1. BaPtP2O7 (Pnna, No. 52): r2SCAN+rVV10 formation enthalpy -2.31 eV per atom
2. ScTi4B6C2 (R-3m, No. 166): r²SCAN formation enthalpy -1.02 eV per atom
3. Hg2Tl3 (I-43d, No. 220): r²SCAN formation enthalpy 0.06 eV per atom
4. AgMg2AlS4 (I-42m, No. 121): r²SCAN formation enthalpy -1.29 eV per atom